Relaxed structures from a DFT study of these cases:
- perovskite CaTiO3 with 2 Pb for Ca in 8 formula units; one quasi-random cell, stress-free
- perovskite PbTiO3; stress-free

They can include metastable forms, forms that only their symmetry keeps from distorting, and reference structures, such as a clean host or a free molecule. Many lattices were held, and may come from another functional. Learned potentials proposed many of the starting structures, and made any amorphous part.

A crystal, started in the perovskite structure (Ca3PbTi4O12), loosely relaxed in PBEsol with the lattice free:
{"group": "P4_2mc", "cell": {"a": 7.651, "c": 7.795}, "sites": [["Ca", "2b", 0.5, 0.5, 0.4781], ["Ca", "2c", 0, 0.5, 0.5527], ["Ca", "2c", 0, 0.5, 0.9965], ["O", "4d", 0, 0.2313, 0.7617], ["O", "4d", 0, 0.2791, 0.1988], ["O", "4e", 0.2224, 0.5, 0.7838], ["O", "4e", 0.2907, 0.5, 0.2012], ["O", "8f", 0.2204, 0.2949, 0.4872], ["Pb", "2a", 0, 0, 0.0193], ["Ti", "8f", 0.248, 0.2586, 0.2575]]}

A crystal, started in the perovskite structure (Ca3PbTi4O12), relaxed in PBEsol with the lattice free:
{"group": "P4_2mc", "cell": {"a": 7.652, "c": 7.803}, "sites": [["Ca", "2a", 0, 0, 0.0263], ["Ca", "2c", 0, 0.5, 0.0522], ["Ca", "2c", 0, 0.5, 0.5058], ["O", "4d", 0, 0.2136, 0.2754], ["O", "4d", 0, 0.2666, 0.6918], ["O", "4e", 0.2159, 0.5, 0.2775], ["O", "4e", 0.2664, 0.5, 0.708], ["O", "8f", 0.2064, 0.2825, 0.9913], ["Pb", "2b", 0.5, 0.5, 0.4976], ["Ti", "8f", 0.241, 0.2512, 0.7624]]}

A crystal, started in the perovskite structure (Ca3PbTi4O12), relaxed in r2SCAN+rVV10 with the lattice free:
{"group": "P4_2mc", "cell": {"a": 7.666, "c": 7.798}, "sites": [["Ca", "2a", 0, 0, 0.0245], ["Ca", "2c", 0, 0.5, 0.0488], ["Ca", "2c", 0, 0.5, 0.5046], ["O", "4d", 0, 0.2145, 0.276], ["O", "4d", 0, 0.2666, 0.6936], ["O", "4e", 0.2168, 0.5, 0.2766], ["O", "4e", 0.2658, 0.5, 0.7091], ["O", "8f", 0.2071, 0.2815, 0.9915], ["Pb", "2b", 0.5, 0.5, 0.4997], ["Ti", "8f", 0.2411, 0.251, 0.7619]]}

A crystal, started in the perovskite structure (Ca3PbTi4O12), relaxed in LDA with the lattice free:
{"group": "P4_2mc", "cell": {"a": 7.59, "c": 7.685}, "sites": [["Ca", "2a", 0, 0, 0.0256], ["Ca", "2c", 0, 0.5, 0.05], ["Ca", "2c", 0, 0.5, 0.5051], ["O", "4d", 0, 0.2111, 0.2773], ["O", "4d", 0, 0.2675, 0.6914], ["O", "4e", 0.214, 0.5, 0.2786], ["O", "4e", 0.2672, 0.5, 0.7084], ["O", "8f", 0.2061, 0.2828, 0.9933], ["Pb", "2b", 0.5, 0.5, 0.4946], ["Ti", "8f", 0.2412, 0.2506, 0.7605]]}
